Relaxed structures from a DFT study of interstitial H near the interface of amorphous Al2O3 on amorphous SiO2

They can include metastable forms and reference structures, such as a clean host or a free molecule. Learned potentials proposed many of the starting structures, and made any amorphous part.

A periodic cell (Al104HO296Si70, charge -1), relaxed in HSE06:
471
Lattice="11 11 0 -11 11 0 0 0 24.3453" pbc="T T T"
Al 2.359 8.421 0.061
Al 5.346 12.002 0.105
Al 2.476 13.894 0.116
Al 2.362 19.459 0.059
Al 2.486 2.914 0.165
O 2.867 6.34 0.228
Al -5.633 12.024 0.158
O 2.851 17.359 0.221
Si -3.895 7.445 0.275
Si 7.114 7.433 0.291
O 4.157 8.73 0.345
O 1.006 12.947 0.344
O 1.018 1.975 0.363
Si -2.144 5.173 0.421
O -6.836 8.749 0.362
Si -2.134 16.161 0.448
O -6.934 13.167 0.524
O 4.065 13.159 0.479
O -8.645 10.339 0.55
O 2.333 10.301 0.603
Al -5.03 15.839 0.619
Al 5.951 15.853 0.598
Al -10.164 11.23 0.725
Al -0.517 2.824 0.834
Al 0.822 11.217 0.773
Al -0.513 13.808 0.865
O -3.399 4.374 1.135
O -4.958 6.572 1.194
O 6.043 6.561 1.205
Al -1.164 7.77 1.244
O -1.561 12.518 1.228
O 9.423 12.534 1.156
O -3.385 15.361 1.164
O -2.921 8.329 1.271
O 8.085 8.314 1.287
Al -1.161 18.759 1.288
O -1.484 6.049 1.648
Al 3.797 10.038 1.598
Al -7.21 10.083 1.589
O 1.848 8.005 1.708
O 5.126 11.187 1.708
O 2.602 14.657 1.733
O -1.472 17.038 1.669
O 1.871 19.055 1.717
O 2.619 3.696 1.788
O -5.867 11.22 1.765
Al 2.367 6.327 1.959
Al 2.367 17.37 1.951
O -5.591 15.107 2.093
O 5.395 15.114 2.071
Al -6.848 13.945 2.201
Al 4.139 13.944 2.168
O -0.114 3.561 2.382
O -0.106 14.542 2.412
O -10.425 10.865 2.466
O 0.601 10.868 2.527
Al 8.466 12.281 2.534
O -0.495 8.533 2.615
Al -2.511 12.291 2.62
O -0.468 19.509 2.651
O 7.474 10.842 2.783
O -3.528 10.861 2.833
O 1.151 5.545 2.941
Al -5.588 6.804 2.935
Al -3.6 9.12 2.856
Al 7.409 9.096 2.874
Al 1.242 9.194 2.894
O 1.17 16.534 2.904
Al 1.243 20.209 2.937
Al -3.912 4.118 2.994
Al -0.717 5.154 2.996
Al 5.411 6.784 2.95
O -5.194 8.478 2.972
O 5.804 8.46 2.988
Al -3.893 15.12 3.031
Al -0.698 16.143 3.015
O -7.977 9.976 3.149
O -3.942 13.284 3.133
O 7.043 13.277 3.061
Al 1.479 3.708 3.202
O 3.661 6.447 3.213
O 3.055 9.873 3.175
Al 5.898 11.856 3.246
Al 1.512 14.699 3.162
O 3.677 17.45 3.183
Al -5.086 11.867 3.328
O 4.38 12.952 3.595
O -2.285 4.398 3.681
O -6.609 12.999 3.659
O -2.261 15.389 3.697
Al 0.268 0.903 3.856
O 1.607 2.023 3.889
O -4.681 5.608 3.927
Al 0.297 11.878 3.944
O 9.564 12.421 3.914
O 1.608 13.024 3.907
O -4.672 16.601 3.934
O -1.411 12.382 4.009
O -2.619 8.455 4.123
O -2.595 19.386 4.103
O -0.873 6.29 4.317
O 2.828 15.061 4.334
O 2.725 4.089 4.447
Al -0.825 8.018 4.357
O -0.834 17.247 4.353
Al -0.767 18.976 4.395
O 0.962 8.565 4.538
O 0.989 19.582 4.588
Al -7.182 10.335 4.669
Al 3.843 10.287 4.686
O 5.525 10.835 4.675
Al 3.018 5.766 4.822
O -5.489 10.862 4.776
Al 3.039 16.733 4.774
Al 3.124 13.333 4.955
Al -7.882 13.362 4.992
Al -1.888 5.208 5.349
Al -1.614 2.43 5.354
O -0.181 3.432 5.351
O -10.838 10.949 5.377
Al -1.884 16.161 5.376
O -7.427 8.807 5.452
O 0.205 10.909 5.478
Al -1.569 13.389 5.466
O -0.141 14.371 5.473
O 3.556 8.808 5.624
O 2.948 11.526 5.575
O -8.055 11.582 5.581
O 4.396 5.712 5.846
Al -4.795 5.927 5.756
Al -3.152 8.22 5.819
Al 7.894 8.185 5.807
Al -4.791 16.921 5.77
O 4.375 16.749 5.897
O -3.028 6.402 5.992
Al 1.87 8.348 5.992
O -2.702 14.591 6.041
O -3.037 17.359 5.978
O 1.927 17.508 5.971
O -2.637 3.672 6.06
O -4.923 7.722 6.136
O 7.955 10.031 6.09
Al 1.96 19.305 6.059
O 1.99 6.613 6.161
O 6.1 7.721 6.178
O -1.2 8.379 6.198
Al 6.491 11.022 6.216
O -1.192 19.322 6.213
O -3.145 10.01 6.254
Al 9.657 10.468 6.402
Al -4.67 10.931 6.431
Al -1.376 10.44 6.467
Al -9.496 11.223 6.51
Al 1.566 11.17 6.6
O 6.571 12.66 6.578
O 3.467 13.969 6.612
O -0.737 5.534 6.734
O 9.458 12.286 6.679
O -7.496 13.981 6.694
Al -6.425 8.304 6.798
O -1.545 12.239 6.774
O -0.765 16.489 6.76
Al 4.729 8.523 6.897
O -4.559 12.567 6.854
Al -0.055 3.977 6.994
O -4.914 15.55 6.994
O 6.113 15.556 6.955
Al 0.057 15.017 7.077
Al -3.925 14.109 7.191
Al 7.121 14.145 7.161
Al 4.346 4.545 7.296
O -9.426 9.66 7.266
O 5.595 9.998 7.27
Al 4.386 15.426 7.286
O 1.699 9.535 7.367
O -5.72 9.826 7.424
O 1.176 1.552 7.604
O 1.515 4.279 7.643
Al -1.201 6.951 7.639
O 1.277 12.491 7.704
O 1.617 15.355 7.725
Al -1.121 17.935 7.655
O 3.077 18.898 7.747
Al 2.096 17.127 7.776
Al 1.837 5.969 7.901
O 10.055 10.543 8.143
Al 2.439 2.831 8.177
O -0.861 10.493 8.179
Al -0.56 1.365 8.27
O -0.913 3.162 8.339
O 3.554 5.879 8.341
Al -0.48 12.342 8.339
Al 2.548 13.853 8.254
O -0.831 14.14 8.385
O 0.539 17.979 8.45
O 0.442 7.003 8.478
O -2.268 8.147 8.533
O 4.001 8.735 8.53
O 3.666 16.606 8.482
O -2.204 19.124 8.549
O -2.324 5.738 8.759
O 4.396 14.297 8.842
O -2.244 16.708 8.808
Al -8.639 9.229 8.859
Al 2.446 9.395 9.027
Al 5.719 9.59 9.008
O -3.637 14.346 8.973
O 7.357 14.313 8.963
O -6.708 14.648 9.003
Al -5.281 9.651 9.15
Al 8.936 9.731 9.212
Al -2.082 9.757 9.195
O -3.69 10.445 9.19
Al -2.048 4.088 9.332
O 7.321 10.386 9.337
Al -3.291 7.037 9.417
Al -1.998 15.043 9.37
Al -3.219 18.005 9.44
H -7.008 9.231 9.489
O -4.855 7.914 9.627
O 6.242 7.908 9.635
O -8.769 10.835 9.749
O 5.064 11.072 9.755
Al 5.805 14.596 9.845
O 1.903 2.753 9.863
O -5.871 11.18 9.941
Al -5.142 14.645 9.887
O 2.469 10.857 9.99
O 1.97 13.771 9.959
O -0.252 1.102 10.113
Al 3.761 5.327 10.111
O 1.746 5.478 10.117
O -0.053 12.009 10.15
Al 0.694 17.878 10.232
Al 0.664 6.905 10.257
O 1.9 8.219 10.327
Al 3.689 16.379 10.282
O 1.783 16.49 10.311
O 1.889 19.219 10.348
O -5.354 16.29 10.438
Al 6.651 11.619 10.546
Al -4.195 11.7 10.505
O 5.568 16.235 10.471
O -2.541 12.375 10.576
Al -9.515 12.262 10.694
O -1.513 9.927 10.803
O 9.549 9.893 10.811
Al -7.305 10.684 10.787
Al 1.641 12.261 10.806
O -1.269 4.177 10.883
O -1.205 15.174 10.93
O 8.255 12.216 10.963
O -3.247 6.788 11.148
O 4.018 6.869 11.112
Al 4.032 10.803 11.141
Si -1.315 11.479 11.107
O 5.924 13.384 11.148
Al 1.525 3.976 11.214
Al 5.879 6.965 11.239
O -0.7 7.289 11.196
Si 9.632 11.438 11.181
O -4.994 13.402 11.175
O -3.203 17.762 11.172
O 4.015 17.93 11.178
O -0.665 18.268 11.181
Al -5.144 6.96 11.283
Al 1.522 14.963 11.322
O 3.329 4.159 11.634
Si 2.944 7.968 11.63
O 3.342 15.142 11.733
Si 2.912 19.026 11.669
O 3.682 9.309 11.92
O -4.333 10.723 11.927
O -8.061 11.908 11.852
O -7.379 9.398 11.951
O 5.808 10.895 11.983
O 0.92 2.413 12.097
O 3.115 11.984 12.085
Si -1.964 7.103 12.163
O 0.953 13.347 12.2
Si -1.919 18.1 12.158
O -3.408 3.971 12.299
O -3.373 15.006 12.333
Si -1.83 4.298 12.395
Si -1.792 15.324 12.43
O 0.896 4.978 12.533
Si 6.446 13.936 12.634
O 10.22 11.646 12.67
O -0.925 11.7 12.656
Si -4.516 13.963 12.678
O 0.943 15.914 12.698
O 2.031 7.346 12.789
O 6.026 7.755 12.809
O 2.018 18.372 12.826
O -4.989 7.741 12.853
O -1.751 5.766 13.039
O -1.695 16.793 13.073
Si 3.716 3.974 13.224
O -2.435 8.256 13.184
O -2.407 19.272 13.157
Si -0.175 2.033 13.258
Si -0.23 13.014 13.299
O -5.682 14.873 13.338
Si 3.722 15.009 13.329
O -1.229 3.216 13.408
Si -4.679 11.179 13.398
O 5.32 14.821 13.388
Si 1.646 5.944 13.546
Si 6.097 11.231 13.536
Si -7.718 12.002 13.458
O 6.872 12.666 13.547
O -1.211 14.252 13.457
O -4.079 12.708 13.598
Si 1.686 16.975 13.615
O -6.257 11.418 13.69
Si 3.25 12.097 13.718
Si 7.095 8.402 13.813
O -7.84 13.575 13.831
Si -3.927 8.403 13.865
O 3.04 5.209 14.03
O 3.104 13.676 14.037
O 3.124 16.309 14.086
O 6.888 9.998 14.163
O 4.66 11.501 14.222
O -4.158 9.968 14.321
O -8.74 11.145 14.367
O 2.141 11.181 14.437
O 0.293 1.735 14.762
O 0.692 6.357 14.761
O 0.127 12.671 14.826
O 0.753 17.399 14.839
O -3.944 7.65 15.303
O 7.058 7.699 15.271
Si -9.805 11.618 15.492
Si 1.069 11.609 15.571
O 0.34 21.392 16.073
Si 0.004 6.497 16.194
O 0.279 10.355 16.16
Si 0.025 17.533 16.246
O -1.195 5.435 16.441
O -0.612 7.976 16.424
O -0.595 19.018 16.432
O -1.17 16.461 16.474
O -9.039 12.311 16.714
O 1.849 12.334 16.76
Si -4.134 7.804 16.888
Si 6.879 7.818 16.862
Si -0.254 20.395 17.196
O 1.155 6.242 17.286
O -5.585 7.212 17.296
O 5.415 7.254 17.261
Si -0.297 9.321 17.253
O -3.928 9.382 17.341
O 7.103 9.394 17.31
O 1.141 17.281 17.374
O 8.134 12.194 17.538
O -3.173 6.73 17.621
O -2.831 12.164 17.592
O -3.185 17.718 17.589
O 1.683 3.703 17.669
O 1.658 14.722 17.721
Si -2.14 5.513 17.761
Si -2.135 16.516 17.779
O -2.805 4.015 17.921
O -7.818 8.205 17.889
O 3.187 8.226 17.902
O 9.476 10.034 17.938
O -2.768 15.001 17.944
O -1.559 9.947 18.018
Si 7.98 10.596 18.023
Si 1.904 2.167 18.058
Si -3.037 10.565 18.067
Si 1.863 13.184 18.106
Si 1.867 5.191 18.255
O 3.434 5.614 18.266
Si -6.785 7.035 18.323
Si 4.222 7.042 18.294
Si 1.849 16.205 18.319
O 3.42 16.609 18.337
O 0.721 8.979 18.447
O 0.751 20.081 18.408
Si 8.009 13.518 18.534
Si -2.959 13.505 18.568
O -7.688 13.004 18.841
O 3.295 12.984 18.836
Si -8.754 8.981 18.938
O -1.219 6.021 19
Si 2.224 8.952 18.965
O -1.251 17.042 19.039
O 0.77 1.573 19.08
O -8.194 10.463 19.1
O 2.709 10.458 19.151
O 0.757 12.59 19.156
O -4.448 13.292 19.203
O 6.526 13.29 19.177
O -3.704 10.771 19.544
O 7.324 10.786 19.507
O 1.136 5.205 19.711
O -1.937 2.414 19.785
O 4.705 7.205 19.848
O -1.918 13.405 19.831
O 1.104 16.201 19.765
O -6.31 7.248 19.873
Si -7.636 11.749 19.864
Si 3.351 11.735 19.866
Si -4.634 11.97 20.14
Si 6.356 11.957 20.101
O 4.861 11.393 20.18
Si -0.308 5.69 20.295
O 2.353 8.121 20.349
O -6.139 11.45 20.257
Si -0.341 16.698 20.335
O 2.333 19.166 20.339
Si 0.782 1.308 20.697
Si 0.811 12.342 20.773
O -1.268 4.652 21.073
Si -7.36 7.548 21.079
Si 3.669 7.502 21.067
O -8.653 12.071 21.103
O 2.388 12.105 21.139
O -1.308 15.658 21.104
Si -1.375 3.074 21.167
O 10.853 11.102 21.201
Si -1.361 14.078 21.209
O -0.101 11.144 21.328
O 0.152 2.595 21.427
O 0.008 6.769 21.422
O 0.181 13.644 21.474
O -0.011 17.765 21.467
O -4.311 12.38 21.637
O 6.648 12.369 21.604
O 3.358 6.195 21.945
O 3.33 17.233 21.947
O 4.34 8.604 22.035
O -6.699 8.655 22.054
O -1.048 8.937 22.092
O -1.071 19.931 22.1
O -2.313 2.693 22.416
Si 10.062 10.479 22.488
O -2.27 13.67 22.47
Si 0.023 7.84 22.618
Si -0.929 10.466 22.558
Si 0.01 18.854 22.645
O 8.589 11.098 22.709
O -2.404 11.081 22.774
Si -3.256 12.445 22.835
Si 7.723 12.45 22.788
O 1.528 8.337 22.924
O 1.517 19.354 22.929
O 2.475 15.081 23.249
O 2.487 4.07 23.271
Si 3.417 5.37 23.331
Si 5.043 9.156 23.346
O 5.098 10.727 23.34
Si 3.393 16.39 23.322
Si -5.964 9.181 23.359
O -5.881 10.752 23.387
O -4.554 8.398 23.539
O 6.458 8.39 23.558
O -6.05 15.924 23.623
O 4.93 15.948 23.606
O -3.023 6.267 23.894
O -3.015 17.249 23.915
O -0.167 21.565 23.88
O -0.201 10.482 23.98
O -0.514 7.376 24.07
O 6.881 12.708 24.137
O -0.512 18.409 24.105
O -1.053 4.185 24.217
O -4.103 12.727 24.175
O -1.04 15.173 24.248
